Mn₆AlGe [P4/mmm], (113) slab by r2SCAN -> surface energy 1.55 J/m2
Ca2ZrO4 [Pbam] by PBE0 -> theoretical band gap 6.26 eV
Ag2InBS4 [I-4] by r2SCAN -> shear modulus 18 GPa, Young's modulus 49 GPa
SrCd₁₅Be₈O₂₄ [P1] by r²SCANh -> volume 12.1 Å³/atom